Calculated properties

NiSi₂Ti (#47), Co substitutional on Ni, substitution level 1/8
functional: r2SCAN meta-GGA
substitution energy E_sub: 0.32 eV

delafossite copper indium oxide, Ti substitutional on In, substitution level 1/7
functional: DFT (PBE)
substitution energy E_sub: -3.04 eV

GeN₈Si₅ (#6), O substitutional on N (site 5 of 8), substitution level 1/16
functional: DFT (PBEsol)
substitution energy E_sub: 0.88 eV

MoTe₂ (molybdenum ditelluride), Se substitutional on Te in a sheet, substitution level 1/24
functional: MACE-MPA-0 (machine-learned potential)
substitution energy E_sub: -0.50 eV

As₂GaIn₂Sb (#156), Si substitutional on As (next to 4 In), substitution level 1/8
functional: SCAN
remark: doubtful: it includes the strain energy of another functional's geometry
substitution energy E_sub: 1.16 eV

rocksalt calcium selenide, As substitutional on Se, substitution level 1/16
functional: SevenNet-0 (machine-learned potential)
substitution energy E_sub: 2.28 eV

MoSe₄Ta (#187), W substitutional on Mo, (0001)-oriented, in-plane biaxial strain of -0.75%, 1 of 4 sites doped
functional: DFT-LDA
remark: doubtful: it includes the strain energy of another functional's geometry
substitution energy E_sub: 0.36 eV

As₃SeZr₂ (#99), Cl substitutional on Se, substitution level 1/4
functional: r2SCAN+rVV10
remark: doubtful: it includes the strain energy of another functional's geometry
substitution energy E_sub: 0.30 eV

CdMg₃O₆Zn₂ (#157), Ga substitutional on Zn, substitution level 1/6
functional: r2SCAN+rVV10
substitution energy E_sub: -0.26 eV

La4Sb3 (I-43d), In substituting for Sb, 1 in 12
functional: DFT-LDA
remark: doubtful: it includes the strain energy of another functional's geometry
substitution energy E_sub: 1.73 eV

GeSiW (#107), Sb substitutional on Ge, substitution level 1/9
functional: DFT (PBE)
substitution energy E_sub: 1.49 eV

NbO₄Zr (#115), Si substitutional on Nb, (001)-oriented, in-plane biaxial strain of -2.4%, 1 of 4 sites doped
functional: MACE-MPA-0 (machine-learned potential)
substitution energy E_sub: -1.70 eV